Within HISS, O vacancy with 2 added H atoms near the amorphous Al2O3/amorphous SiO2 interface (z = 2.6 Å into amorphous Al2O3, with z = 0 at interface 1) (remark: one site in one model; the passivant doesn't stay bonded at the defect; includes a wider rearrangement of the stack; the same calculation in HSE06 missed its lab check) is found to have a +2/0 CTL referenced to the VBM of amorphous Al2O3 of 3.81 eV.